{"compound": "monoclinic ZrO2", "space_group": "P21/c", "system": "Al on Zr's site next to C on O's site", "method": "r²SCAN", "association energy (energy released on pairing) for Al_Zr′ + C_O••• ⇌ (Al_Zr-C_O)•• [eV]": 2.42, "association energy (energy released on pairing) for Al_Zr′ + C_O•• ⇌ (Al_Zr-C_O)• [eV]": 2.14, "association energy (energy released on pairing) for Al_Zr′ + C_O′′ ⇌ (Al_Zr-C_O)′′′ [eV]": -0.41}
{"compound": "HfO₂", "space_group": "Pca2₁", "system": "(Al_Hf–La_Hf) defect complex", "method": "PBE0", "association energy (energy released on pairing) for Al_Hf′ + La_Hf′ ⇌ (Al_Hf-La_Hf)′′ [eV]": 0.21}
{"compound": "HfZrO4", "space_group": "Pc", "system": "vacancy of Zr next to interstitial H, an ordered alloy", "method": "HSE06", "remark": "the host may rearrange around v_Zr–H_i(0); the host may rearrange around v_Zr(-1); v_Zr can rearrange into a lower defect", "association energy (energy released on pairing) for V_Zr′ + Hᵢ• ⇌ (V_Zr-Hᵢ)× [eV]": 1.54}
{"compound": "α-Al2O3", "space_group": "R-3c", "system": "Ca on Al's site next to Mg on Al's site", "method": "PBE0", "remark": "the host may rearrange around Ca_Al–Mg_Al(+2)", "association energy (energy released on pairing) for Ca_Al• + Mg_Al• ⇌ (Ca_Al-Mg_Al)•• [eV]": 0.86}
{"compound": "α-quartz SiO₂", "space_group": "P3₂21", "system": "(Hf_Si–V_Si) defect complex", "method": "HSE06", "remark": "the host may rearrange around Hf_Si–v_Si(-1); Hf_Si–v_Si can rearrange into a lower defect", "association energy (energy released on pairing) for Hf_Si× + V_Si′ ⇌ (Hf_Si-V_Si)′ [eV]": 4.28}
{"compound": "4H-SiC", "system": "(C_Si–Oᵢ) defect complex", "method": "r²SCAN", "remark": "C_Si–O_i can rearrange into a lower defect", "association energy (energy released on pairing) for C_Si× + Oᵢ× ⇌ (C_Si-Oᵢ)× [eV]": 1.02}
{"compound": "β-Ga2O3", "space_group": "C2/m", "system": "In on Ga's site next to a vacancy of Ga", "method": "PBE0", "remark": "In_Ga–v_Ga can rearrange into a lower defect; the host may rearrange around v_Ga(-2); v_Ga can rearrange into a lower defect", "association energy (energy released on pairing) for In_Ga× + V_Ga′′ ⇌ (In_Ga-V_Ga)′′ [eV]": 0.16}
{"compound": "InGaZnO₄", "space_group": "P2/m", "system": "(Ga_Zn–N_O) defect complex, an ordered alloy", "method": "r²SCAN", "association energy (energy released on pairing) for Ga_Zn• + N_O× ⇌ (Ga_Zn-N_O)• [eV]": 0.11, "association energy (energy released on pairing) for Ga_Zn• + N_O′ ⇌ (Ga_Zn-N_O)× [eV]": 0.85}